DFT results

[Boltzmann equation in PET-MAD, on a structure that the potential relaxed and DFT didn't, with Mg's mass set to 180.9] Mg1 O3 Zn2 (space group #119), temperature: 300, mass of: Mg, mass: 180.9: share of the lattice thermal conductivity that is tunnelling between modes at 300 K by the Boltzmann equation in a learned potential, with one element's mass changed = 0.75 %, share of the heat-carrying phonons' scattering that is by four-phonon collisions at 300 K by the Boltzmann equation in a learned potential, with one element's mass changed = 6.5 %, free path beyond which half of the heat is carried at 300 K by the Boltzmann equation in a learned potential, with one element's mass changed = 82.7 nm, lattice thermal conductivity along a at 300 K by the Boltzmann equation in a learned potential, with one element's mass changed = 32.28 W/(m K), lattice thermal conductivity along b at 300 K by the Boltzmann equation in a learned potential, with one element's mass changed = 32.28 W/(m K), lattice thermal conductivity along c at 300 K by the Boltzmann equation in a learned potential, with one element's mass changed = 20.62 W/(m K)
[Boltzmann equation in PET-MAD, on a structure that the potential relaxed and DFT didn't, with Bi's mass set to 88.9] Bi1 O13 Pb1 Si3 Y3 (space group #173), temperature: 300, mass of: Bi, mass: 88.9: share of the lattice thermal conductivity that is tunnelling between modes at 300 K by the Boltzmann equation in a learned potential, with one element's mass changed = 55.57 %, share of the heat-carrying phonons' scattering that is by four-phonon collisions at 300 K by the Boltzmann equation in a learned potential, with one element's mass changed = 13.5 %, free path beyond which half of the heat is carried at 300 K by the Boltzmann equation in a learned potential, with one element's mass changed = 2.5 nm, lattice thermal conductivity along a at 300 K by the Boltzmann equation in a learned potential, with one element's mass changed = 0.96 W/(m K), lattice thermal conductivity along b at 300 K by the Boltzmann equation in a learned potential, with one element's mass changed = 0.96 W/(m K), lattice thermal conductivity along c at 300 K by the Boltzmann equation in a learned potential, with one element's mass changed = 1.77 W/(m K)
[Boltzmann equation in PET-MAD, on a structure that the potential relaxed and DFT didn't, with Hg's mass set to 112.4] HgCdS2 (space group I-42d), temperature: 300, grain: 50, mass of: Hg, mass: 112.4: share of the lattice thermal conductivity that is tunnelling between modes at 300 K by the Boltzmann equation in a learned potential, with one element's mass changed = 16.08 %, share of the heat-carrying phonons' scattering that is by four-phonon collisions at 300 K by the Boltzmann equation in a learned potential, with one element's mass changed = 41.5 %, free path beyond which half of the heat is carried at 300 K by the Boltzmann equation in a learned potential, with one element's mass changed = 7.1 nm, lattice thermal conductivity along a at 300 K by the Boltzmann equation in a learned potential, with one element's mass changed = 1.00 W/(m K), lattice thermal conductivity along b at 300 K by the Boltzmann equation in a learned potential, with one element's mass changed = 1.00 W/(m K), lattice thermal conductivity along c at 300 K by the Boltzmann equation in a learned potential, with one element's mass changed = 1.11 W/(m K)
[Boltzmann equation in PET-MAD, on a structure that the potential relaxed and DFT didn't, with Ga's mass set to 50.9] Y3Ga2Al3O12 (space group Ia-3d), temperature: 300, mass of: Ga, mass: 50.9: share of the lattice thermal conductivity that is tunnelling between modes at 300 K by the Boltzmann equation in a learned potential, with one element's mass changed = 12.17 %, share of the heat-carrying phonons' scattering that is by four-phonon collisions at 300 K by the Boltzmann equation in a learned potential, with one element's mass changed = 2.8 %, free path beyond which half of the heat is carried at 300 K by the Boltzmann equation in a learned potential, with one element's mass changed = 149.7 nm, lattice thermal conductivity along a at 300 K by the Boltzmann equation in a learned potential, with one element's mass changed = 8.74 W/(m K), lattice thermal conductivity along b at 300 K by the Boltzmann equation in a learned potential, with one element's mass changed = 8.74 W/(m K), lattice thermal conductivity along c at 300 K by the Boltzmann equation in a learned potential, with one element's mass changed = 8.74 W/(m K)
[Boltzmann equation in PET-MAD, on a structure that the potential relaxed and DFT didn't, with Sb's mass set to 180.9] aluminum antimonate (space group #109), temperature: 300, mass of: Sb, mass: 180.9: share of the lattice thermal conductivity that is tunnelling between modes at 300 K by the Boltzmann equation in a learned potential, with one element's mass changed = 1.86 %, share of the heat-carrying phonons' scattering that is by four-phonon collisions at 300 K by the Boltzmann equation in a learned potential, with one element's mass changed = 2.1 %, free path beyond which half of the heat is carried at 300 K by the Boltzmann equation in a learned potential, with one element's mass changed = 85.8 nm, lattice thermal conductivity along a at 300 K by the Boltzmann equation in a learned potential, with one element's mass changed = 21.97 W/(m K), lattice thermal conductivity along b at 300 K by the Boltzmann equation in a learned potential, with one element's mass changed = 21.97 W/(m K), lattice thermal conductivity along c at 300 K by the Boltzmann equation in a learned potential, with one element's mass changed = 30.32 W/(m K)
[Boltzmann equation in PET-OMat, on a structure that the potential relaxed and DFT didn't, with Ca's mass set to 173] Ca3VO4 (space group Pm-3m), temperature: 300, mass of: Ca, mass: 173.0: share of the lattice thermal conductivity that is tunnelling between modes at 300 K by the Boltzmann equation in a learned potential, with one element's mass changed = 2.24 %, share of the heat-carrying phonons' scattering that is by four-phonon collisions at 300 K by the Boltzmann equation in a learned potential, with one element's mass changed = 8.0 %, free path beyond which half of the heat is carried at 300 K by the Boltzmann equation in a learned potential, with one element's mass changed = 199.2 nm, lattice thermal conductivity along a at 300 K by the Boltzmann equation in a learned potential, with one element's mass changed = 10.18 W/(m K), lattice thermal conductivity along b at 300 K by the Boltzmann equation in a learned potential, with one element's mass changed = 10.18 W/(m K), lattice thermal conductivity along c at 300 K by the Boltzmann equation in a learned potential, with one element's mass changed = 10.18 W/(m K)
[Boltzmann equation in PET-MAD, on a structure that the potential relaxed and DFT didn't, with Be's mass set to 65.4] ordered BeSe0.8S0.2 (space group #119), temperature: 300, mass of: Be, mass: 65.4: share of the lattice thermal conductivity that is tunnelling between modes at 300 K by the Boltzmann equation in a learned potential, with one element's mass changed = 0.67 %, share of the heat-carrying phonons' scattering that is by four-phonon collisions at 300 K by the Boltzmann equation in a learned potential, with one element's mass changed = 6.4 %, free path beyond which half of the heat is carried at 300 K by the Boltzmann equation in a learned potential, with one element's mass changed = 145.8 nm, lattice thermal conductivity along a at 300 K by the Boltzmann equation in a learned potential, with one element's mass changed = 35.47 W/(m K), lattice thermal conductivity along b at 300 K by the Boltzmann equation in a learned potential, with one element's mass changed = 35.47 W/(m K), lattice thermal conductivity along c at 300 K by the Boltzmann equation in a learned potential, with one element's mass changed = 23.92 W/(m K)
[Boltzmann equation in PET-MAD, on a structure that the potential relaxed and DFT didn't, with La's mass set to 45] La1 O6 Sc3 (space group #206), temperature: 300, mass of: La, mass: 45.0: share of the lattice thermal conductivity that is tunnelling between modes at 300 K by the Boltzmann equation in a learned potential, with one element's mass changed = 52.16 %, share of the heat-carrying phonons' scattering that is by four-phonon collisions at 300 K by the Boltzmann equation in a learned potential, with one element's mass changed = 6.3 %, free path beyond which half of the heat is carried at 300 K by the Boltzmann equation in a learned potential, with one element's mass changed = 6.1 nm, lattice thermal conductivity along a at 300 K by the Boltzmann equation in a learned potential, with one element's mass changed = 2.03 W/(m K), lattice thermal conductivity along b at 300 K by the Boltzmann equation in a learned potential, with one element's mass changed = 2.03 W/(m K), lattice thermal conductivity along c at 300 K by the Boltzmann equation in a learned potential, with one element's mass changed = 2.03 W/(m K)
[Boltzmann equation in PET-MAD, on a structure that the potential relaxed and DFT didn't, with Li's mass set to 63.5] KLiCdTe2 (space group Pnma), temperature: 300, mass of: Li, mass: 63.5: share of the lattice thermal conductivity that is tunnelling between modes at 300 K by the Boltzmann equation in a learned potential, with one element's mass changed = 25.95 %, share of the heat-carrying phonons' scattering that is by four-phonon collisions at 300 K by the Boltzmann equation in a learned potential, with one element's mass changed = 14.2 %, free path beyond which half of the heat is carried at 300 K by the Boltzmann equation in a learned potential, with one element's mass changed = 5.4 nm, lattice thermal conductivity along a at 300 K by the Boltzmann equation in a learned potential, with one element's mass changed = 0.39 W/(m K), lattice thermal conductivity along b at 300 K by the Boltzmann equation in a learned potential, with one element's mass changed = 0.67 W/(m K), lattice thermal conductivity along c at 300 K by the Boltzmann equation in a learned potential, with one element's mass changed = 0.46 W/(m K)
[Boltzmann equation in PET-MAD, on a structure that the potential relaxed and DFT didn't, with Mg's mass set to 200.6] MgIn2Te4 (space group P-42m), temperature: 300, mass of: Mg, mass: 200.6: share of the lattice thermal conductivity that is tunnelling between modes at 300 K by the Boltzmann equation in a learned potential, with one element's mass changed = 1.05 %, share of the heat-carrying phonons' scattering that is by four-phonon collisions at 300 K by the Boltzmann equation in a learned potential, with one element's mass changed = 11.4 %, free path beyond which half of the heat is carried at 300 K by the Boltzmann equation in a learned potential, with one element's mass changed = 70.7 nm, lattice thermal conductivity along a at 300 K by the Boltzmann equation in a learned potential, with one element's mass changed = 4.13 W/(m K), lattice thermal conductivity along b at 300 K by the Boltzmann equation in a learned potential, with one element's mass changed = 4.13 W/(m K), lattice thermal conductivity along c at 300 K by the Boltzmann equation in a learned potential, with one element's mass changed = 3.07 W/(m K)
[Boltzmann equation in PET-MAD, on a structure that the potential relaxed and DFT didn't, with Cd's mass set to 40.1] Ca3 Cd1 Co8 O16 (space group #6), temperature: 300, mass of: Cd, mass: 40.1: share of the lattice thermal conductivity that is tunnelling between modes at 300 K by the Boltzmann equation in a learned potential, with one element's mass changed = 2.06 %, share of the heat-carrying phonons' scattering that is by four-phonon collisions at 300 K by the Boltzmann equation in a learned potential, with one element's mass changed = 3.6 %, free path beyond which half of the heat is carried at 300 K by the Boltzmann equation in a learned potential, with one element's mass changed = 54.5 nm, lattice thermal conductivity along a at 300 K by the Boltzmann equation in a learned potential, with one element's mass changed = 12.87 W/(m K), lattice thermal conductivity along b at 300 K by the Boltzmann equation in a learned potential, with one element's mass changed = 42.49 W/(m K), lattice thermal conductivity along c at 300 K by the Boltzmann equation in a learned potential, with one element's mass changed = 16.79 W/(m K)
[Boltzmann equation in PET-OMat, on a structure that the potential relaxed and DFT didn't, with Yb's mass set to 40] Be2 P2 Yb1 (space group #164), temperature: 300, grain: 50, mass of: Yb, mass: 40.0: share of the lattice thermal conductivity that is tunnelling between modes at 300 K by the Boltzmann equation in a learned potential, with one element's mass changed = 0.98 %, share of the heat-carrying phonons' scattering that is by four-phonon collisions at 300 K by the Boltzmann equation in a learned potential, with one element's mass changed = 8.3 %, free path beyond which half of the heat is carried at 300 K by the Boltzmann equation in a learned potential, with one element's mass changed = 41.5 nm, lattice thermal conductivity along a at 300 K by the Boltzmann equation in a learned potential, with one element's mass changed = 27.00 W/(m K), lattice thermal conductivity along b at 300 K by the Boltzmann equation in a learned potential, with one element's mass changed = 27.00 W/(m K), lattice thermal conductivity along c at 300 K by the Boltzmann equation in a learned potential, with one element's mass changed = 17.01 W/(m K)
[Boltzmann equation in PET-MAD, on a structure that the potential relaxed and DFT didn't, with Mg's mass set to 45] ordered MgSe0.5S0.5 (space group #115), temperature: 300, mass of: Mg, mass: 45.0: share of the lattice thermal conductivity that is tunnelling between modes at 300 K by the Boltzmann equation in a learned potential, with one element's mass changed = 0.36 %, share of the heat-carrying phonons' scattering that is by four-phonon collisions at 300 K by the Boltzmann equation in a learned potential, with one element's mass changed = 9.9 %, free path beyond which half of the heat is carried at 300 K by the Boltzmann equation in a learned potential, with one element's mass changed = 72.4 nm, lattice thermal conductivity along a at 300 K by the Boltzmann equation in a learned potential, with one element's mass changed = 18.46 W/(m K), lattice thermal conductivity along b at 300 K by the Boltzmann equation in a learned potential, with one element's mass changed = 18.46 W/(m K), lattice thermal conductivity along c at 300 K by the Boltzmann equation in a learned potential, with one element's mass changed = 15.21 W/(m K)